Simulation summary

When AlP (F-43m) with Si on 3.12% of the P sites (7.6×10²⁰ cm⁻³) (periodic array of neutral dopants, at the undoped r2SCAN lattice, site symmetry -43m, no spin-orbit coupling) is calculated with HSE06 on r2SCAN geometries (remark: not checked against measurements; another form is close in energy, and other methods may prefer it; its carriers are neither clearly free nor bound; the valence band edge is ill-defined), the shift on doping of the lowest level into which the valence band edge splits (minority spin) is -0.243 eV, the spectral weight of the lowest level into which the valence band edge splits (minority spin) is 48 %, the shift on doping of the second-lowest level into which the valence band edge splits (minority spin) is 0.461 eV and the spectral weight of the second-lowest level into which the valence band edge splits (minority spin) is 51 %.

When Se-doped In2O3 (Ia-3, 6.25% of In sites substituted, 1.9×10²¹ cm⁻³) (neutral impurity under periodic boundary conditions, site surrounded by 6 O, site-symmetry group 1, cell held at the undoped r2SCAN lattice, without spin-orbit coupling) is calculated with TASK on r2SCAN geometries (remark: not checked against measurements; another form is close in energy, and other methods may prefer it), the shift on doping of the lowest level into which the valence band edge splits is -0.236 eV, the spectral weight of the lowest level into which the valence band edge splits is 13 %, the shift on doping of the second-lowest level into which the valence band edge splits is 0.025 eV, the spectral weight of the second-lowest level into which the valence band edge splits is 43 %, the shift on doping of the third-lowest level into which the valence band edge splits is 0.066 eV and the spectral weight of the third-lowest level into which the valence band edge splits is 8 %.

When In2O3 (Ia-3) with Ce on 6.25% of the In sites (1.9×10²¹ cm⁻³) (periodic array of neutral dopants, site beside 6 O, at the undoped r2SCAN lattice, site symmetry 2, no spin-orbit coupling) is calculated with TASK on r2SCAN geometries (remark: not checked against measurements; another form is close in energy, and other methods may prefer it; dopant states pin the Fermi level, so the carrier count is an estimate), the shift on doping of the lowest level into which the valence band edge splits (minority spin) is -0.168 eV, the spectral weight of the lowest level into which the valence band edge splits (minority spin) is 17 %, the shift on doping of the second-lowest level into which the valence band edge splits (minority spin) is -0.051 eV and the spectral weight of the second-lowest level into which the valence band edge splits (minority spin) is 76 %.

We ran LAK on r2SCAN geometries on Ga-doped Si3Ge (P-4m2, 1.56% of Ge sites substituted, 1.9×10²⁰ cm⁻³) (ordered alloy phase, periodic dopants in the neutral charge state, undoped r2SCAN lattice vectors, spin-orbit effects omitted) (remark: not checked against measurements) and found that its shift on doping of the lowest level into which the valence band edge splits is -0.237 eV, its spectral weight of the lowest level into which the valence band edge splits is 7 %, its shift on doping of the second-lowest level into which the valence band edge splits is 0.050 eV and its spectral weight of the second-lowest level into which the valence band edge splits is 92 %.